DFT results

crystal; space group; system; method; result
GaB4P5; Imm2; substitutional Ge on the B site (site 1 of 2), site fraction 1/12; r2SCAN; substitution energy 2.18 eV
Ca3Mg4Y2; P-3m1; (11-20) surface, 11.0 Å film; PET-OMAD-S (machine-learned potential); γ_surf 0.63 J m-2
CaAuGa; -; slab cut parallel to the (100) plane, roughly 8 angstroms thick, using the ordered phase's crystallographic axes, outermost calcium atoms replaced by strontium; OFR2; workfunction 2.48 eV
Cd3Zn3S4Se2; C2; (100) surface, slab thickness = 18.1 Å; r2SCAN+SOC; E_vac − E_CBM 4.14 eV